Simulation summary

With DFT-r2SCAN, we obtain for Zr on Sc's site in cubic Sc2O3 [Ia-3] (charge -1, on the Sc site with 6 O at 2.08 to 2.16 Å) (remark: such values missed their lab check, which had only other elements) an initial-state shift in Sc 2p core-electron binding energy (ΔCEBE) from its perfect-crystal value, for a single atom 3.2 Å from the defect center of -0.16 eV, an initial-state ΔE_B(Sc 2p), defective minus perfect crystal, for a single atom 3.3 Å from the defect centre (lower signed value of 2 site types there) of -0.30 eV, a Sc 2p BE(defective) − BE(pristine), initial state only, 2-atom mean for the higher-valued of 2 kinds of site at 3.3 Å from the defect centre of -0.15 eV, an initial-state Sc 2p core-level binding-energy shift relative to the perfect crystal, averaged over 2 atoms 3.4 Å from the defect center (3rd highest value among 3 site types at that distance) of -0.78 eV, an initial-state ΔE_B(Sc 2p) w.r.t. perfect crystal (one atom at r = 3.4 Å from defect center, 2nd highest value of 3 site types at this r) of -0.55 eV and an initial-state ΔE_B(Sc 2p) w.r.t. perfect crystal (mean of 2 atoms at r = 3.4 Å from defect center, highest-valued of 3 site types at this r) of -0.07 eV.